Computed values

The reaction AlH3(NMe3) → AlH3* + NMe3* (AlH3(NMe3) = trihydrido(trimethylamine)aluminium) on bare TiN(100) (1.16 nm² cell) was studied in r2SCAN+rVV10 (remark: not checked against measurements), where its reaction energy (from the separated reactants to the adsorbed products) equals -2.36 eV.

The reaction [C6H6N]* + Hf(OiPr)4 → OiPr* + [C6H6N]Hf(OiPr)3 (Hf(OiPr)4 = tetraisopropoxohafnium) at a full inhibitor layer of aniline (bound by aniline + OH* → C6H6N* + H2O; 4.2 per nm²), less one molecule per cell, on non-crystalline HfO$_2$ with 6.7 surface OH groups per square nanometer (1.19 nm² cell) was studied in ωB97M-V//r2SCAN+rVV10 (remark: not checked against measurements; one patch of a glass that a learned potential made; the separated products may be too high), where its reaction energy (from the separated reactants to the separated products) equals 0.21 eV.